spinel Lu2MnS4 by r2SCAN -> bulk modulus K 71 GPa
orthorhombic Ba3Ga2N4 (Pnna) by r2SCAN+rVV10 -> bulk modulus K 84 GPa
Ba2SrUO6 (P21/c) by r2SCAN+rVV10 -> bulk modulus K 102 GPa
monoclinic C4NiTi6 (C2/m) by r2SCAN -> bulk modulus K 157 GPa
tetragonal Cd2GeP4Sn (I-4) by r2SCAN+rVV10 -> bulk modulus K 72 GPa
tetragonal Nb4Si3V (I4/mcm) by r2SCAN -> bulk modulus K 207 GPa
triclinic Br24Cl12Cs12GePb11 (P1) by r2SCAN -> bulk modulus K 17 GPa
tetragonal AgRuTi4 (P4/mmm) by r2SCAN -> bulk modulus K 141 GPa
trigonal CdMg5S6 (P31m) by r2SCAN -> bulk modulus K 60 GPa
orthorhombic Al7O48SbTa16 (Fmmm) by r2SCAN -> bulk modulus K 226 GPa
monoclinic Ga2InTe3 (C2/m) by r2SCAN+rVV10 -> bulk modulus K 22 GPa
cubic OTaZr3 (Pm-3m) by r2SCAN -> bulk modulus K 156 GPa
Sc6Os7Al16 (Fm-3m) by r2SCAN -> bulk modulus K 151 GPa
tetragonal AgPd3 (I4/mmm) by r2SCAN -> bulk modulus K 160 GPa
rhombohedral Ba4O6Th (R-3c) by r2SCAN -> bulk modulus K 67 GPa
hexagonal GaHfRu (P-62m) by r2SCAN -> bulk modulus K 191 GPa
orthorhombic Bi2SnSr2 (Immm) by r2SCAN -> bulk modulus K 38 GPa
cubic AlPd4 (P2_13) by r2SCAN+rVV10 -> bulk modulus K 185 GPa
trigonal PtSSe (P3m1) by r2SCAN+D4 -> bulk modulus K 46 GPa
Na3CrF6 (P21/c) by r2SCAN -> bulk modulus K 55 GPa
Ta3GeN (Cmcm) by r2SCAN -> bulk modulus K 249 GPa
antiperovskite Cu3NZn by r2SCAN -> bulk modulus K 141 GPa
orthorhombic C3CrY3 (Cmcm) by r2SCAN+rVV10 -> bulk modulus K 127 GPa
orthorhombic arsenic monoselenide (AsSe) (Pbcn) by r2SCAN+D4 -> bulk modulus K 22 GPa